Al (Fm-3m), P on Al's site at the intrinsic stacking fault on (111)
functional: r2SCAN (VASP)
Bader charge on P at the site closest to the fault plane: -1.8 e
d_min(P–Al) at the site closest to the fault plane: 2.699 Å
off-site shift Δr(P) at the site closest to the fault: 0.17 Å
Q_Bader(P), far from the fault: -1.7 e
distance from P to its nearest Al neighbor in the bulk-like region far from the fault: 2.798 Å
off-center displacement of P far from the fault: 0.02 Å

α-quartz SiO2 (P3221), V_O–P_Si complex, charge +1, atom: P with 3 O at 1.55 to 1.56 Å and 1 Si at 2.42 Å, part of the defect
functional: r²SCAN
P Bader charge q (ground state): 2.43 e

zinc-blende InP (F-43m), V_P–V_In complex, charge state 0
functional: r²SCAN
average net Bader charge of 3 phosphorus atoms at a distance of 2.9 Å from the defect centre: -0.67 e
average net Bader charge of 3 indium atoms at a distance of 3.7 Å from the defect centre: 0.76 e
average net Bader charge of 6 indium atoms at a distance of 4.3 Å from the defect centre: 0.79 e
average net Bader charge of 3 indium atoms at a distance of 5.1 Å from the defect centre: 0.80 e
average net Bader charge of 2 phosphorus atoms at a distance of 5.3 Å from the defect centre: -0.82 e

Re (P63/mmc), phosphorus on a rhenium site at an I2-type (0001) stacking fault
functional: r²SCAN
Bader charge on P at the site closest to the fault plane: -0.62 e
nearest-neighbor distance of P on the site nearest the fault plane: 2.763 Å
Q_Bader(P), far from the fault: -0.67 e
P nearest-neighbour distance far from the fault plane: 2.727 Å
relaxation volume Ω_rel in the bulk-like region distant from the fault: -2.0 Å3

4H-SiC, N_i–P_C complex, 4H polytype, charge 0, on the C site with 4 Si at 1.88 to 1.90 Å, atom: P with 4 Si at 2.13 to 2.16 Å, part of the defect
functional: r²SCAN
P Bader charge q (ground state): -2.00 e

ZnO (P63mc), P_O at the inversion domain boundary with the IDB* structure on the (10-10) plane, charge state -1
functional: r²SCAN
Bader charge on P at the site closest to the fault plane: -1.04 e
nearest-neighbor distance of P on the site nearest the fault plane: 2.204 Å
Q_Bader(P), far from the fault: -0.99 e
P nearest-neighbour distance far from the fault plane: 2.206 Å

zinc-blende Si0.5Ge0.5, V_Si–P_Ge complex, an ordered alloy, charge +1, atom: P with 3 Si at 2.29 to 2.31 Å, part of the defect
functional: r²SCAN
P Bader charge q (ground state): -1.38 e

GaAs (F-43m), P replacing As at the coherent twin interface with (111) twin plane, rotational twin, charge state 0
functional: r2SCAN (VASP)
Bader charge on P at the site closest to the fault plane: -0.8 e
d_min(P–Ga) at the site closest to the fault plane: 2.394 Å
off-site shift Δr(P) at the site closest to the fault: 0.00 Å
Q_Bader(P), far from the fault: -0.8 e
distance from P to its nearest Ga neighbor in the bulk-like region far from the fault: 2.393 Å
off-center displacement of P far from the fault: 0.00 Å